Computed values

The band of the O-H stretch of hydrogen-bonded OH bonded to Si (one mode per cell) at the reacting site after the step O-Hf(C5H5)(NMe2)(OH)* + H2O → O-Hf(C5H5)(OH)2* + HNMe2 (earlier: HfCp(NMe2)3 binds at O-H and loses NMe2 as HNMe2, then H2O replaces the grafted group's NMe2 with OH, releasing HNMe2) on α-cristobalite SiO2(101) with 4.9 single silanols per nm² (1.6 nm² cell) was studied in rev-vdW-DF2 (remark: the product may have lower forms), where its average length of the bonds undergoing the stretching vibration equals 0.995 Å.